| compound | space group | case | method | remark | shortest Ga-P bond length at the Ga core [Å] | d_max(Ga–P) at the Ga core [Å] | d_Ga-Ga (Ga core) [Å] |
|---|---|---|---|---|---|---|---|
| GaP | F-43m | 90° Shockley partial, Burgers vector 1/6⟨112⟩, line along ⟨110⟩, glide plane (111), core structure: glide set, with the double-period reconstruction, dipole array with cores 19 Å apart | r²SCAN | not checked against measurements | 2.31 | 2.51 | 2.46 |